{"formula": "amorphous InGaZnO4 cooled from the melt at 270 K/ps", "case": "O atom (bonded to 1 In, 1 Ga and 1 Zn; 2.71 Å from the defect) at interstitial H (charge +1; as a hydroxyl; nearest metals Zn at 2.4 Å, Zn at 2.5 Å, Ga at 2.6 Å, In at 2.8 Å and Zn at 2.8 Å)", "xc": "DFT-r2SCAN", "remark": "not checked against measurements; a learned potential made the glass; includes a lasting rearrangement of the glass; without the cell's charged background, about 0.2 eV higher per unit of positive charge; with the core hole its sign may differ", "initial-state chemical shift of the O 1s binding energy from its mean in the defect-free film [eV]": 0.07, "initial-state O 1s core-level shift (CLS) from the same atom's binding energy in the pristine structure [eV]": 0.16}